Calculated properties

formula & space group & theory & result \\
\hline
Cs3MgH5 & I4/mcm, #140 & GW (G0W0 from HSE06) & calculated VBM–CBM gap 5.2 eV \\
Mg2HfO4 & Fd-3m, #227 & DFT-r2SCAN & calculated minimum vertical gap between the valence and conduction bands 5.40 eV \\